First-principles data

A Ga atom (bonded to 4 O at 1.82 to 1.87 Å) in low-density a-InGaZnO4 (ρ = 4.75 g/cm³) (non-defective cell, melt-quench realization 4) was studied in r2SCAN with semicore states (remark: such values missed their lab check; a learned potential made the glass), where its ⁷¹Ga quadrupole coupling C_Q (eQV_zz/h) equals 11.1 MHz.